Within r2SCAN+rVV10, a-C–H (59 at.% C and 41 at.% H, mass density 1.718 g cm⁻³) (remark: a learned potential made the glass; this method failed its lab check; its conductivities tend to be low) is found to have an Allen-Feldman thermal conductivity at 100 K of 0.369 W/mK, an Allen-Feldman thermal conductivity at 150 K of 0.563 W/mK, an Allen-Feldman thermal conductivity at 200 K of 0.725 W/mK, an Allen-Feldman thermal conductivity at 250 K of 0.859 W/mK, an Allen-Feldman thermal conductivity at 400 K of 1.14 W/mK and an Allen-Feldman thermal conductivity at 500 K of 1.25 W/mK.
a-Si$_{0.31}$Al$_{0.23}$Sr$_{0.23}$Zr$_{0.23}$O$_{x}$N$_{y}$ (N/(N+O) = 0.44) was studied in r2SCAN+rVV10 (remark: a learned potential made the glass; this method failed its lab check; its conductivities tend to be low), where its Allen-Feldman thermal conductivity at 100 K equals 0.382 W/mK, its Allen-Feldman thermal conductivity at 150 K equals 0.525 W/mK, its Allen-Feldman thermal conductivity at 200 K equals 0.627 W/mK, its Allen-Feldman thermal conductivity at 250 K equals 0.700 W/mK, its Allen-Feldman thermal conductivity at 400 K equals 0.826 W/mK and its Allen-Feldman thermal conductivity at 500 K equals 0.868 W/mK.
Within r2SCAN+rVV10, a-Ta$_{0.8}$Hf$_{0.13}$Si$_{0.07}$O$_{2.4}$ (remark: a learned potential made the glass; this method failed its lab check; its conductivities tend to be low) is found to have an Allen-Feldman thermal conductivity at 100 K of 0.361 W/mK, an Allen-Feldman thermal conductivity at 150 K of 0.478 W/mK, an Allen-Feldman thermal conductivity at 200 K of 0.561 W/mK, an Allen-Feldman thermal conductivity at 250 K of 0.624 W/mK, an Allen-Feldman thermal conductivity at 400 K of 0.733 W/mK and an Allen-Feldman thermal conductivity at 500 K of 0.771 W/mK.
amorphous Ge30S50Te20 was studied in r2SCAN+rVV10 (remark: a learned potential made the glass; this method failed its lab check; its conductivities tend to be low), where its Allen-Feldman thermal conductivity at 100 K equals 0.139 W/mK, its Allen-Feldman thermal conductivity at 150 K equals 0.153 W/mK, its Allen-Feldman thermal conductivity at 200 K equals 0.161 W/mK, its Allen-Feldman thermal conductivity at 250 K equals 0.165 W/mK, its Allen-Feldman thermal conductivity at 400 K equals 0.171 W/mK and its Allen-Feldman thermal conductivity at 500 K equals 0.172 W/mK.
Within r2SCAN+rVV10, a-Si$_{0.69}$P$_{0.17}$Ca$_{0.14}$O$_{1.945}$ (remark: a learned potential made the glass; this method failed its lab check; its conductivities tend to be low) is found to have an Allen-Feldman thermal conductivity at 100 K of 0.432 W/mK, an Allen-Feldman thermal conductivity at 150 K of 0.587 W/mK, an Allen-Feldman thermal conductivity at 200 K of 0.693 W/mK, an Allen-Feldman thermal conductivity at 250 K of 0.769 W/mK, an Allen-Feldman thermal conductivity at 400 K of 0.907 W/mK and an Allen-Feldman thermal conductivity at 500 K of 0.958 W/mK.
a-Zr$_{0.5}$Ti$_{0.39}$Nb$_{0.11}$O$_{2.055}$ was studied in r2SCAN+rVV10 (remark: a learned potential made the glass; this method failed its lab check; its conductivities tend to be low), where its Allen-Feldman thermal conductivity at 100 K equals 0.480 W/mK, its Allen-Feldman thermal conductivity at 150 K equals 0.697 W/mK, its Allen-Feldman thermal conductivity at 200 K equals 0.856 W/mK, its Allen-Feldman thermal conductivity at 250 K equals 0.969 W/mK, its Allen-Feldman thermal conductivity at 400 K equals 1.15 W/mK and its Allen-Feldman thermal conductivity at 500 K equals 1.21 W/mK.
Within r2SCAN+rVV10, amorphous Zn62Ga17Si12In9 oxide (remark: a learned potential made the glass; this method failed its lab check; its conductivities tend to be low) is found to have an Allen-Feldman thermal conductivity at 600 K of 0.804 W/mK.
Within r2SCAN+rVV10, a-Si$_{0.65}$Al$_{0.35}$O$_{x}$N$_{y}$ (N/(N+O) = 0.22) (remark: a learned potential made the glass; this method failed its lab check; its conductivities tend to be low) is found to have an Allen-Feldman thermal conductivity at 600 K of 1.38 W/mK.
Within r2SCAN+rVV10, amorphous Si11Te57S32 (remark: a learned potential made the glass; the alloy has partly unmixed; this method failed its lab check; its conductivities tend to be low) is found to have an Allen-Feldman thermal conductivity at 100 K of 0.130 W/mK, an Allen-Feldman thermal conductivity at 150 K of 0.137 W/mK, an Allen-Feldman thermal conductivity at 200 K of 0.141 W/mK, an Allen-Feldman thermal conductivity at 250 K of 0.142 W/mK, an Allen-Feldman thermal conductivity at 400 K of 0.145 W/mK and an Allen-Feldman thermal conductivity at 500 K of 0.145 W/mK.
amorphous Sn65In25Ga10 oxide was studied in r2SCAN+rVV10 (remark: a learned potential made the glass; this method failed its lab check; its conductivities tend to be low), where its Allen-Feldman thermal conductivity at 600 K equals 0.938 W/mK.
amorphous Ge50Sb13Si7S30 was studied in r2SCAN+rVV10 (remark: a learned potential made the glass; this method failed its lab check; its conductivities tend to be low), where its Allen-Feldman thermal conductivity at 600 K equals 0.235 W/mK.
amorphous Nb35Ti35Ta30 oxide was studied in r2SCAN+rVV10 (remark: a learned potential made the glass; this method failed its lab check; its conductivities tend to be low), where its Allen-Feldman thermal conductivity at 100 K equals 0.408 W/mK, its Allen-Feldman thermal conductivity at 150 K equals 0.569 W/mK, its Allen-Feldman thermal conductivity at 200 K equals 0.685 W/mK, its Allen-Feldman thermal conductivity at 250 K equals 0.768 W/mK, its Allen-Feldman thermal conductivity at 400 K equals 0.908 W/mK and its Allen-Feldman thermal conductivity at 500 K equals 0.954 W/mK.